r²SCAN gives TaCo2Al (P4/mmm) an E$_{f}$ of -0.3 eV per atom. GGA-PBEsol predicts that TiAl3-type TaGa$_{3}$ has a basal-plane resistivity due to electron-phonon scattering at 300 K of 26.82 micro-ohm cm, a ρ$_{c}$ (phonon-limited, 300 K) of 29.29 micro-ohm cm, an electron-phonon coupling strength λ of 0.168 and a mean free path l$_{e}$ of conduction electrons at 300 K of 17.32 nm. GGA-PBE gives vanadium zirconium carbide (VZrC$_{2}$) (R$\bar{3}$m) an average volume per atom of 11 Å^3/atom. GGA-PBE gives molybdenum titanium nitride (MoTiN$_{2}$) (P$\bar{6}$m2) (in the unit cell of HfTiN$_{2}$) a mean density of states in a window of roughly ±0.2 eV centred on E$_{F}$ of 0.690 states/eV per atom and an average Fermi velocity of 3.138 10⁵ m/s. GGA-PBE gives InBP2 (R3m) (remark: without LO-TO splitting) a highest-frequency Γ mode without LO–TO splitting of 715 cm⁻¹. GGA-PBEsol predicts that wurtzite SiGe (P6$_{3}$mc) has a hole effective mass (harmonic mean over directions) of 0.171 m0, a shear modulus (VRH average) of 57.14 GPa, a polycrystalline Young's modulus (Hill) of 138.9 GPa, a single-crystal elastic constant C11 of 167.2 GPa and a single-crystal elastic constant C12 of 45.04 GPa. LDA (VWN) gives AlTiCN (R3m) a mean density of states in a window of roughly ±0.2 eV centred on E$_{F}$ of 0.069 states/eV per atom. GGA-PBEsol predicts that aluminum nitride (uniaxial ε_[1$\bar{1}$00] = +3%, ε$_{⊥}$ = 0) has a CBM effective mass of 0.28 m0. revPBE gives intermetallic NiCuAl$_{2}$ (P4/mmm) a lowest optical phonon frequency at Γ (imaginary shown as negative) of 136.4 cm⁻¹. GGA-PBE gives In3AlSb4 (P-4m2) an average volume per atom of 35 Å^3/atom. MS2 predicts that CsCl-type MgRh (Pm-3m) has a mean density of states in a window of roughly ±0.4 eV centred on E$_{F}$ of 0.610 states/eV per atom. r²SCAN predicts that intermetallic VZn$_{3}$ (Pm$\bar{3}$m) has a calculated bandgap of 0.0 eV.